Computed values

With r²SCAN, we obtain for MgIr2B2 [Fddd] a volume of 13.7 Å³ per atom.

With r²SCAN, we obtain for AgScSn2S6 [R3] an energy of formation of -0.83 eV per atom.

With a learned potential, on a structure that the potential relaxed and DFT didn't, we obtain for MgBi [P-3m1] a volume by a learned potential, on a structure that it relaxed and DFT didn't of 28.53 Å³ per atom, a formation energy by a learned potential, on a structure that it relaxed and DFT didn't of -0.217 eV per atom and an energy above rivals by a learned potential, on a structure that it relaxed and DFT didn't of 48 meV per atom.

Calculations on Na2S2O3 [Pnma] with r²SCAN yield a density of 2.27 g/cm³, an energy above competing phases of 89 meV/atom and a cohesive energy of 3.91 eV/atom. Experiment gives Na2S2O3 (P21/c) a density of 2.3 g/cm³.

With r2SCAN+rVV10, we obtain for Sr3Ir4Sn4 [I-43m] an energy of formation of -0.58 eV per atom.

With r2SCAN+rVV10, we obtain for the delta-NiIn(1 1 0) surface (no spin) a surface energy of 1.27 J/m².

Calculations on In2TeO6 [P42/mnm] with G0W0@r2SCAN yield a calculated band gap by G0W0 of 3.00 eV.

With r2SCAN+rVV10, we obtain for Cu2GaAlSe4 [I-4] a net moment of 0.00 μB per atom.

Calculations on K2WO4 [C2/m] with r²SCAN yield a density of 4.24 g/cm³, an energy above competing phases of -105 meV/atom and a cohesive energy of 5.38 eV/atom. In the lab, K2WO4 (C2/m) shows a density of 4.208 g/cm³ (monoclinic).

With r²SCAN, we obtain for the CsBaPd4As4(0 0 1) surface [P4/mmm] (another cut) a surface energy of 0.48 J/m².

Calculations on DyPtAs [P63/mmc] with r²SCAN yield a volume of 20.0 Å³ per atom.

With the study of a defect (r2SCAN, against HSE06's band edges), we obtain for P on S's site in Cu2BeS2 [P41212] a defect's formation energy in mid-gap, under the growth that favours it of 1.62 eV.

Calculations on La2PdAu [P21/m] with r²SCAN yield a density of 9.05 g/cm³, an energy above competing phases of 6 meV/atom, a cohesive energy of 4.70 eV/atom and a states at Fermi level of 0.87 per eV per atom.

With r²SCAN, we obtain for Li2Al3TaO8 [R-3m] a net moment of 0.00 μB per atom.

With VASP (PBEsol with hybrid band edges), we obtain for 1200 °C-grown Si with 10^19.3/cm³ Ga doping (remark: in holes, at the solubility limit) a log10 of the doping limit per cm³ of 20.04.

With r²SCAN, we obtain for the Er2Pt(1 1 1) surface [Fm-3m] a work function of 2.67 eV.